Computed values

compound  case  method  remark  quadrupole coupling C_Q of ¹¹⁵In [MHz]  field-gradient asymmetry η
amorphous InGaZnO₄ quenched at 3 K/ps  In atom (with a share of the trapped electrons; neighbours O at 2.13, 2.20, 2.23, 2.35 and 2.46 Å; nearest metal Ga at 2.72 Å; 3.21 Å from the defect) at interstitial H (charge -1; as a hydroxyl; nearest metals Ga at 2.6 Å, Ga at 2.6 Å, Zn at 3.1 Å, Zn at 3.1 Å and Zn at 3.2 Å)  LAK on r²SCAN geometries  such values missed their lab check, which had only other elements; a learned potential made the glass; metals trap two of the electrons, and in HSE06 such forms are almost never as stable as charge +1; includes a lasting rearrangement of the glass  -201  0.61